DFT results

Within harmonic transition-state theory on optB88-vdW//rev-vdW-DF2, the reaction Si3H8* → SiH3SiH2SiH2* + H* on Si-terminated HfSi(210) (axes b < c < a) (remark: the same calculation in rev-vdW-DF2 missed its lab check on barriers) is found to have a log10 γ at 300 °C, γ = reaction probability per gas-surface collision of 0.0.

Within PBEsol on HSE06 geometries, Al on Hf's site next to Lu on Hf's site in monoclinic HfO2 (P21/c) (charge -1, spin 1/2, about C1 symmetry, nucleus: Hf with 7 O at 2.02 to 2.30 Å, 2.14 Å from the atom with the most spin) (remark: this charge is never the stable one; the isotropic part lacks core polarization) is found to have an A$_{iso}$(¹⁷⁷Hf) of -14.9 MHz and a ¹⁷⁷Hf dipolar HFC A$_{dip}$ (A∥ = A$_{iso}$ + 2A_dip) of 1.02 MHz.